DFT results

- monoclinic TaAsP in C2/m: DFT-r2SCAN volume 16.9 Å^3/atom